Mg3Ca5Si4 [P-43m, #215] by DFT-PBEsol -> conduction-band effective mass 0.45 m_0
MoNbTi2N2 [Imm2, #44], on the lattice of Ti2VMoN2 by r²SCAN+D3(BJ)+SOC -> mean density of states in a window of roughly ±0.2 eV centred on EF 0.452 states/eV per atom
Cd6Te5Se [Cm, #8], +2.25% biaxial strain in the (010) plane, other dimensions held by TPSSh -> theoretical band gap Eg 1.09 eV
B2Al3P2As3 [R3m, #160] by DFT-PBEsol (remark: without LO-TO splitting) -> highest-frequency Γ mode without LO–TO splitting 733 cm-1
Pt3Nb2 [I4/mmm, #139], on the lattice of Hf2Pt3 by DFT-PBEsol -> lowest zone-center optical phonon frequency (negative if imaginary) 27.35 cm-1
Cd2SrP2 [P-3m1, #164] by r²SCAN-L -> volume per atom 24.1 Å^3/atom
L12 CoNi3, +2.4% biaxial strain in the (001) plane, other dimensions held by DFT-r2SCAN (remark: doubtful: the cells may be in different spin or electronic states, so their differences needn't come from the stated change; without LO-TO splitting) -> highest-frequency Γ mode without LO–TO splitting 276 cm-1
Ni2Pt2W [C2/m, #12] by DFT-PBEsol -> ΘD (elastic) 361.7 K